We ran r2SCAN+rVV10 on C12H9BrN2 [#2] and found that its n(Br 4p) per atom summed over filled states is 5.7 and its barycentre of the filled part of the Br 4p band referenced to the valence band edge E_v is -0.28 eV.